First-principles data

CaNiPdSi2 (I-4m2) was studied in DFT-PBEsol, where its density of states within about 0.2 eV of the Fermi energy equals 0.567 states/eV per atom, its modulus of rigidity (Hill average) equals 51.94 GPa, its polycrystalline Young's modulus (Hill) equals 135.7 GPa, its elastic constant C11 equals 183.2 GPa, its elastic constant C12 equals 63.13 GPa and its elastic constant C13 equals 93.34 GPa.
Within DFT-HSE06, C3 Hf1 Nb1 Ta1 (P3m1, #156) (-1.2% isotropic strain within the (11-20) plane) is found to have a density of states within about 0.2 eV of the Fermi energy of 0.208 states/eV per atom.
D022-type trinickel aluminide was studied in DFT-HSE06, where its density of states within about 0.2 eV of the Fermi energy equals 0.450 states/eV per atom and its mean magnitude of the group velocity on the Fermi surface equals 4.545 10⁵ m/s.
Within DFT-r2SCAN, Ga1 Pd1 (Pnma, #62) (remark: doubtful: it relaxed to a cell whose proportions differ from the given one's by over 8%) is found to have a density of states within about 0.2 eV of the Fermi energy of 0.346 states/eV per atom.
ScZrSnN (P-3m1) was studied in HSE12+SOC, where its density of states within about 0.2 eV of the Fermi energy equals 0.249 states/eV per atom.
A15 niobium-germanium (Pm-3n, #223) (uniaxially strained by +1.5% along [110]) was studied in DFT (LDA), where its density of states within about 0.2 eV of the Fermi energy equals 1.337 states/eV per atom, its strain energy equals 1.448 meV atom⁻¹ and its stress along the uniaxial loading direction (positive for tension) equals 2.595 GPa.
NbMo3Ru4 (P-6m2) was studied in OFR2, where its density of states within about 0.2 eV of the Fermi energy equals 0.968 states/eV per atom.
Within DFT (LDA), V2MoCr (Fm-3m) is found to have a density of states within about 0.2 eV of the Fermi energy of 0.730 states/eV per atom and a mean magnitude of the group velocity on the Fermi surface of 5.785 10⁵ m/s.
MnCo3Ga4 (P4/mmm) (+3% uniaxial strain along [001], other dimensions held) was studied in DFT-PBEsol, where its density of states within about 0.2 eV of the Fermi energy equals 0.426 states/eV per atom, its electron spin polarization in an energy window around E_F equals -7.12 %, its largest atomic spin magnetic moment equals 2.540 μB, its strain energy equals 6.156 meV atom⁻¹ and its stress along the uniaxial loading direction (positive for tension) equals 5.475 GPa.
In2Te (R-3m) (at 6 GPa) was studied in HISS+SOC, where its density of states within about 0.2 eV of the Fermi energy equals 0.300 states/eV per atom.
Within r²SCAN+SOC, Co4 Si4 Ta1 Zr1 (Cmmm, #65) (-0.8% isotropic strain within the (001) plane) is found to have a density of states within about 0.2 eV of the Fermi energy of 0.404 states/eV per atom, a strain energy of 2.474 meV atom⁻¹ and an average in-plane stress (tensile positive) of -3.886 GPa.
Within HISS, Al1 Mg1 Ni2 (P4/mmm, #123) (cell parameters taken from MgPt2Al) is found to have a density of states within about 0.2 eV of the Fermi energy of 0.399 states/eV per atom and a mean magnitude of the group velocity on the Fermi surface of 6.007 10⁵ m/s.
LaZn2Al2 (P4/mmm) was studied in DFT (LDA), where its density of states within about 0.2 eV of the Fermi energy equals 0.285 states/eV per atom.
Within DFT-HSE06, Ca1 Pt1 Si2 (P63/mmc, #194) is found to have a density of states within about 0.2 eV of the Fermi energy of 0.323 states/eV per atom.
Mo4 Ta3 (R3m, #160) was studied in DFT-r2SCAN, where its density of states within about 0.2 eV of the Fermi energy equals 0.500 states/eV per atom.
Within DFT-PBEsol, Ni3 Si1 Zn2 (R-3m, #166) is found to have a density of states within about 0.2 eV of the Fermi energy of 0.353 states/eV per atom, a modulus of rigidity (Hill average) of 79.18 GPa, a polycrystalline Young's modulus (Hill) of 206.1 GPa, an elastic constant C11 of 267.4 GPa, an elastic constant C12 of 108.3 GPa and an elastic constant C13 of 121.5 GPa.
Ga4 Ti2 Y1 (I4/mmm, #139) was studied in vdW-DF3-opt2 (remark: doubtful: the average over energy may be far from the value at the Fermi level itself, and can even change the other way), where its density of states within about 0.2 eV of the Fermi energy equals 0.783 states/eV per atom.
Within r²SCAN+D3(BJ), S4 Se2 Ti3 (C2/m, #12) (pressure: 4 GPa) is found to have a density of states within about 0.2 eV of the Fermi energy of 0.169 states/eV per atom.
ordered Ba0.5Ca0.5 (P63/mmc, #194) (cell parameters taken from BaSr) was studied in MS-B86bl, where its density of states within about 0.2 eV of the Fermi energy equals 1.589 states/eV per atom and its mean magnitude of the group velocity on the Fermi surface equals 2.489 10⁵ m/s.
Ru4PtAl5 (P4/mmm) was studied in DFT-PBEsol, where its density of states within about 0.2 eV of the Fermi energy equals 0.617 states/eV per atom, its modulus of rigidity (Hill average) equals 103.0 GPa, its polycrystalline Young's modulus (Hill) equals 266.9 GPa, its elastic constant C11 equals 311.9 GPa, its elastic constant C12 equals 180.3 GPa and its elastic constant C13 equals 155.6 GPa.
NbMoAl6 (P4/mmm) was studied in DFT (LDA), where its density of states within about 0.2 eV of the Fermi energy equals 0.511 states/eV per atom.
Within WC, Ge2 Mo1 Ta1 V2 (P4mm, #99) is found to have a density of states within about 0.2 eV of the Fermi energy of 0.763 states/eV per atom.
Within DFT-HSE06, Al1 La2 Si2 (Immm, #71) is found to have a density of states within about 0.2 eV of the Fermi energy of 0.528 states/eV per atom.
C4 Ta1 V2 W1 (R3m, #160) was studied in optB88-vdW, where its density of states within about 0.2 eV of the Fermi energy equals 0.431 states/eV per atom.